{"compound": "InGaZnO4", "space_group": "P2/m", "system": "Sn on In's site next to Zn on Ga's site, Ga and Zn ordered in rows, charge +1, spin 1/2, on the In site with 6 O at a mean 2.19 Å, about Cs symmetry, nucleus: O with 3 Zn at 1.97 to 1.98 Å and 1 Ga at 2.00 Å, 2.61 Å from the atom with the most spin", "method": "HSE06", "net p spin on the atom (in its PAW sphere) [electrons]": 0.074}
{"compound": "methyl-modified amorphous SiO2 (SiOCH surrogate, 2.8 Si-CH3 and 1.4 OH groups/nm²) with O-H* converted to O-MoOCl3* by MoOCl4 through HCl elimination", "system": "reaction MoOCl3* + H2 → MoHCl3(OH)*, cell footprint 1.45 nm²", "method": "optB88-vdW//r2SCAN+rVV10", "remark": "not checked against measurements; one patch of a glass that a learned potential made; the reference surface relaxed to a lower form; the slab may have a lower form", "activation barrier (from the adsorbed state) [eV]": 2.11, "transition-state energy (relative to the separated reactants) [eV]": 2.00, "reaction energy (from the separated reactants to the adsorbed products, with the surface annealed) [eV]": 0.76}